crystal  symmetry  system  functional  result  experiment
MoCu<sub>2</sub>Ag  P4/mmm, #123  -  DFT-r2SCAN  formation enthalpy 0.21 eV per atom  -
Rb<sub>2</sub>PoI<sub>6</sub>  I4/m, #87  -  MVS  computed VBM–CBM gap 2.52 eV  -
NbSi2  P21/m  -  DFT-HSE06  computed VBM–CBM gap 0.00 eV  NbSi2 (phase not stated): band gap 0 eV (metallic, no gap)
CaSc2ZrO6  R3  at 5 GPa  mTASK  computed VBM–CBM gap 6.04 eV  -